Simulation summary

We ran PET-OMat-S (machine-learned potential) on Fe6SbSi [P4/mmm] and found that its bulk modulus K is 177 GPa. We ran optB88-vdW on Bi4Sb2S3 [P-3m1] and found that its theoretical minimum vertical band gap is 0.562 eV. When HgCN2 [R-3m] (cell parameters taken from CdCN2) is calculated with HSE06, the theoretical bandgap is 1.82 eV. We ran HSE06 on ordered AlP0.4As0.6 [I-4m2] (-2% biaxial strain parallel to (110)) and found that its theoretical bandgap is 1.93 eV. When VPd2Zn [P4/mmm] is calculated with r²SCAN, the formation energy is -0.38 eV atom⁻¹. When Pb2HfZrO6 [R3] is calculated with r²SCAN, the V/N is 17.4 Å³ per atom. When Rb2Cu2HfS4 [C222] (-1.5% uniaxial strain parallel to [001]) is calculated with HSE06 (remark: without LO-TO splitting), the highest optical phonon frequency at Γ is 390 cm-1. When SrCaPtAu [C2] is calculated with PBEsol, the theoretical bandgap is 0.00 eV. We ran WC on ordered In0.5Ga0.5Bi [P-4m2] and found that its N(E) within ~0.2 eV of E_F is 0.131 states/eV per atom. When K2InCl5 [C2] (on the lattice of K2InBr5) is calculated with HSE06, the mean nearest-neighbour distance is 2.659 angstrom and the avg. 1NN shell distance (Cl site) is 2.480 angstrom. When Ba3FeBi2O9 [P-3m1] (at 3 GPa) is calculated with HSE06, the N(E) within ~0.4 eV of E_F is 0.059 states/eV per atom, the spin polarization near the Fermi level is -38.18 % and the largest local spin magnetic moment μ_spin is 4.099 μB. We ran LAK on Zr2TiN [Immm] and found that its N(E) within ~0.2 eV of E_F is 0.550 states/eV per atom and its average v_F is 3.399 10⁵ m/s.